| Formula | Symmetry | Case | Method | Theoretical maximum gap around the Fermi energy [eV] | Theoretical occupied-unoccupied gap [eV] |
|---|---|---|---|---|---|
| MgAg2TiSe4 | I-4, #82 | neutral Ag-on-Ti antisite, 32-site supercell | r2SCAN+rVV10 | 0.915 | 0.000 |